DFT results

rhombohedral NaBe4As3 (#166) by PET-OMat-S (machine-learned potential) → K0 57 GPa